| Compound | Symmetry | System | Theory | Result |
|---|---|---|---|---|
| AgCu4Zn8 | C2/m | - | DFT-r2SCAN | DOS within ~0.4 eV of E_F 0.197 states/eV per atom |
| Sc2Zr3N4 | P-3m1 | Bi substituting for Sc, 1 in 8 | DFT-PBEsol | DOS within ~0.4 eV of E_F 0.391 states/eV per atom |
| Ti4WAl2C3 (titanium tungsten aluminum carbide) | R3m | - | r2SCAN+SOC | DOS within ~0.4 eV of E_F 0.335 states/eV per atom |
| T′-lanthanum copper oxide | - | substitutional Si on the Cu site, 1 in 5 | optPBE-vdW | DOS within ~0.4 eV of E_F 0.175 states/eV per atom |
| HfSnPt2Se8 (hafnium tin platinum selenide) | C2/m | neutral Se vacancy defect (site 1 of 4), 24-atom cell | rVV10 | DOS within ~0.4 eV of E_F 0.351 states/eV per atom |
| NbWMo2Si8 (niobium tungsten molybdenum silicide) | P4/mmm | - | DFT-r2SCAN | DOS within ~0.4 eV of E_F 0.189 states/eV per atom |
| Cr3Si-type Nb3Pt | - | substitutional Al on the Pt site, 1 in 8 | vdW-DF2 | DOS within ~0.4 eV of E_F 1.013 states/eV per atom |
| Cu-Au-Sn compound CuAuSn | F-43m | neutral Au on the Cu site, 24-atom cell | DFT-HSE06 | DOS within ~0.4 eV of E_F 0.290 states/eV per atom |
| La2Pd4GaAs3 | C222 | - | DFT-r2SCAN | DOS within ~0.4 eV of E_F 0.441 states/eV per atom |
| SrLa2InN | P2/m | Fe substituting for In, 1 in 6 | DFT-HSE06 | DOS within ~0.4 eV of E_F 0.285 states/eV per atom |
| Nb2Pd4InGa | Pmmm | - | DFT-HSE06 | DOS within ~0.4 eV of E_F 0.513 states/eV per atom |
| Mg-Zr-Ga compound Mg3Zr2Ga3 | Pmmm | substitutional Cd on the Mg site (site 1 of 3), 1 in 12 | AM05 | DOS within ~0.4 eV of E_F 0.354 states/eV per atom |
| Ir-Al-Cd compound Ir21Al2Cd | Immm | - | DFT-PBEsol | DOS within ~0.4 eV of E_F 0.834 states/eV per atom; ΔH_mix relative to Ir7Cd (Fm-3m) and Ir7Al (Fm-3m) -12.41 meV/atom |
| AuSnSb (gold tin antimonide) | R3 | - | DFT-PBEsol | DOS within ~0.4 eV of E_F 0.466 states/eV per atom |
| Sr-Y-In compound SrY3In4 | P4/mmm | - | r2SCAN+SOC | DOS within ~0.4 eV of E_F 0.540 states/eV per atom |
| Y2Mo2O7 | Fd-3m | - | r2SCAN+D3(BJ)-ATM | DOS within ~0.4 eV of E_F 0.224 states/eV per atom; spin polarization near the Fermi level 99.98 %; maximum local spin moment 1.323 Bohr magnetons |
| CSi6 | R3m | neutral native Si interstitial, 42-atom cell | GFN1-xTB (tight binding) | DOS within ~0.4 eV of E_F 0.137 states/eV per atom |
| Sc-Ir-Ga compound ScIr2Ga4 | R-3m | neutral Ir on the Ga site (10-fold site), 49-atom cell | DFT-r2SCAN | DOS within ~0.4 eV of E_F 0.396 states/eV per atom |
| Ca-Nb-Ir-Pt compound CaNb2IrPt | Fmm2 | - | BEEF-vdW | DOS within ~0.4 eV of E_F 0.822 states/eV per atom |
| Hf-Ni-Al compound Hf2NiAl3 | R-3m | - | DFT-r2SCAN | DOS within ~0.4 eV of E_F 0.727 states/eV per atom |
| Ba2Pd4GaSb3 (barium palladium gallium antimonide) | P-4m2 | neutral Sb vacancy defect (4-fold site), 30-atom cell | AM05 | DOS within ~0.4 eV of E_F 0.591 states/eV per atom |
| MnPd2Ga | I4/mmm | - | DFT-PBEsol | DOS within ~0.4 eV of E_F 0.413 states/eV per atom; spin polarization near the Fermi level -22.40 %; maximum local spin moment 3.737 Bohr magnetons |
| Mg-Zr-Pt compound Mg2ZrPt9 | P4/mmm | substitutional Zn on the Pt site (site 1 of 4), 1 in 18 | optB88-vdW | DOS within ~0.4 eV of E_F 0.613 states/eV per atom |
| CFe7InN | F-43m | - | PBEsol+SOC | DOS within ~0.4 eV of E_F 1.139 states/eV per atom; maximum local spin moment 3.036 Bohr magnetons; magnitude of the largest atomic orbital magnetic moment 0.105 Bohr magnetons |